in-plane diffusion of the B interstitial within the (011) twin boundary in MnP-type NiSi by r2SCAN (remark: not checked against measurements) → barrier height for diffusive migration along [100] 1.03 eV, barrier height for diffusive migration along [01-1] 0.56 eV, lowest activation energy for migration along the boundary minus that in the bulk -0.39 eV, migration barrier in the easiest direction minus the bulk's, plus the segregation energy -0.89 eV
aqueous conversion of [Zr(C7H5O2)(OH)3(H2O)2] (distorted octahedral, singlet, ligand bound by 1 carboxyl O) to [Zr(C7H5O2)(OH)3(H2O)3] (capped octahedral, singlet, ligand bound by 1 carboxyl O), balanced by liquid water; ligand, in any protonation state: benzoate by LC-ωPBE-D3(BJ)/SMD//B3LYP-D4 with no outer waters (remark: not checked against measurements) → ΔG°(25 °C) 38.8 kJ mol⁻¹
polar o-HfO<sub>2</sub> with 6.25% of the cations replaced by Sn, (111) film, +2% biaxial strain, Hf<sub>30</sub>Sn<sub>2</sub>O<sub>64</sub> SQS cell, homogeneous polarization switching with polar and spacer layers interchanged by r2SCAN+rVV10 (remark: not checked against measurements) → ferroelectric switching energy barrier 45.1 meV per formula unit, energy of the polarization-reversed state with respect to the starting state, for a fixed dopant arrangement 0.0 meV per formula unit, P<sub>sp</sub> (half the switching charge along c) 45.4 μC cm⁻², P<sub>s</sub> along the film normal 25.9 μC cm⁻²
ScAl (Pm-3m), In on Al's site by r2SCAN → QTAIM atomic charge q(In) -1.36 e, magnetic moment on the In atom 0 μB, relaxation volume 6.8 Å³, shortest In-Sc interatomic distance 2.96 angstrom, shortest In-Al interatomic distance 3.37 angstrom